{"compound": "GaP", "system": "complex formed by a tellurium substitutional on phosphorus and an oxygen substitutional on phosphorus, charge +1, spin 1/2, about C1 symmetry, nucleus: P with 4 Ga at 2.32 to 2.37 Å, 2.37 Å from the atom with the most spin", "method": "r2SCAN on HSE06 geometries", "remark": "this charge is never the stable one; the isotropic part lacks core polarization", "isotropic ³¹P hyperfine coupling a [MHz]": 87.1, "axial ³¹P hyperfine coupling b (A∥ = a + 2b) [MHz]": 14.8}